{"formula": "cubic barium oxide Ba₄O₃", "sg": "P4̄3m, #215", "xc": "r²SCAN+rVV10", "rms displacement along one axis at 0 K (Ba) [Å]": 0.043, "rms displacement along one axis at 0 K (O) [Å]": 0.071}
{"formula": "CuAl2Cr3Se8", "sg": "R3m", "xc": "r²SCAN", "rms displacement along one axis at 0 K (Cu) [Å]": 0.049, "rms displacement along one axis at 0 K (Al) [Å]": 0.052, "rms displacement along one axis at 0 K (Cr) [Å]": 0.042, "rms displacement along one axis at 0 K (Se) [Å]": 0.040}
{"formula": "MgWO4", "sg": "Pbcn", "xc": "r²SCAN", "rms displacement along one axis at 0 K (Mg) [Å]": 0.052, "rms displacement along one axis at 0 K (W) [Å]": 0.027, "rms displacement along one axis at 0 K (O) [Å]": 0.054}
{"formula": "cubic nickel aluminum chromium sulfide NiAlCr₄S₈", "sg": "F4̄3m, #216", "xc": "r²SCAN", "rms displacement along one axis at 0 K (Ni) [Å]": 0.045, "rms displacement along one axis at 0 K (Al) [Å]": 0.049, "rms displacement along one axis at 0 K (Cr) [Å]": 0.041, "rms displacement along one axis at 0 K (S) [Å]": 0.047}
{"formula": "cubic Cs₃SbS₃", "sg": "P2₁3, #198", "xc": "r²SCAN+rVV10", "rms displacement along one axis at 0 K (Cs) [Å]": 0.053, "rms displacement along one axis at 0 K (Sb) [Å]": 0.050, "rms displacement along one axis at 0 K (S) [Å]": 0.066}
{"formula": "Bi2SnTe4", "sg": "R-3m", "xc": "r²SCAN+rVV10", "rms displacement along one axis at 0 K (Bi) [Å]": 0.039, "rms displacement along one axis at 0 K (Sn) [Å]": 0.045, "rms displacement along one axis at 0 K (Te) [Å]": 0.041}
{"formula": "Cd3BeTe4", "sg": "I-42m", "xc": "r²SCAN+rVV10", "rms displacement along one axis at 0 K (Cd) [Å]": 0.047, "rms displacement along one axis at 0 K (Be) [Å]": 0.074, "rms displacement along one axis at 0 K (Te) [Å]": 0.041}
{"formula": "triclinic magnesium indium vanadium oxide MgIn₂VO₆", "sg": "P1, #1", "xc": "r²SCAN+U", "rms displacement along one axis at 0 K (Mg) [Å]": 0.050, "rms displacement along one axis at 0 K (In) [Å]": 0.033, "rms displacement along one axis at 0 K (V) [Å]": 0.037, "rms displacement along one axis at 0 K (O) [Å]": 0.054}
{"formula": "monoclinic sodium calcium tungsten oxide Na₃Ca₂WO₆", "sg": "C2/m, #12", "xc": "r²SCAN+U", "rms displacement along one axis at 0 K (Na) [Å]": 0.064, "rms displacement along one axis at 0 K (Ca) [Å]": 0.044, "rms displacement along one axis at 0 K (W) [Å]": 0.027, "rms displacement along one axis at 0 K (O) [Å]": 0.055}
{"formula": "C3H5N9", "sg": "P-1", "xc": "r²SCAN+rVV10", "rms displacement along one axis at 0 K (C) [Å]": 0.062, "rms displacement along one axis at 0 K (H) [Å]": 0.135, "rms displacement along one axis at 0 K (N) [Å]": 0.071}
{"formula": "triclinic ZnFe(CO₃)₂", "sg": "P1̄, #2", "xc": "r²SCAN+U", "rms displacement along one axis at 0 K (Zn) [Å]": 0.043, "rms displacement along one axis at 0 K (Fe) [Å]": 0.042, "rms displacement along one axis at 0 K (C) [Å]": 0.049, "rms displacement along one axis at 0 K (O) [Å]": 0.057}
{"formula": "zinc blende MgSe", "sg": "F4̄3m, #216", "xc": "r²SCAN+rVV10", "rms displacement along one axis at 0 K (Mg) [Å]": 0.061, "rms displacement along one axis at 0 K (Se) [Å]": 0.046}
{"formula": "Ag", "xc": "r²SCAN", "rms displacement along one axis at 0 K (Ag) [Å]": 0.041}
{"formula": "monoclinic bismuth gold oxide BiAu₃O₆", "sg": "C2/m, #12", "xc": "r²SCAN", "rms displacement along one axis at 0 K (Bi) [Å]": 0.034, "rms displacement along one axis at 0 K (Au) [Å]": 0.030, "rms displacement along one axis at 0 K (O) [Å]": 0.059}
{"formula": "half-Heusler MgNiBi", "sg": "F-43m", "xc": "r²SCAN", "rms displacement along one axis at 0 K (Mg) [Å]": 0.059, "rms displacement along one axis at 0 K (Ni) [Å]": 0.046, "rms displacement along one axis at 0 K (Bi) [Å]": 0.032}
{"formula": "CrB-type VB", "sg": "Cmcm", "xc": "r²SCAN", "rms displacement along one axis at 0 K (V) [Å]": 0.033, "rms displacement along one axis at 0 K (B) [Å]": 0.051}